r²SCAN+rVV10 gives the reaction Ga(CF3COO)* + F* + CF3COOH(g) → Ga(CF3COO)2* + HF(g) at a top Ga atom (originally bonded to 3 F and 2 O) on fluorinated β-Ga₂O₃(010) with 11.6 F/nm² (1.37 nm² cell) (remark: not checked against measurements; the surface is metastable, as it has a lower form) a reaction energy of the ligand uptake step of -0.45 eV.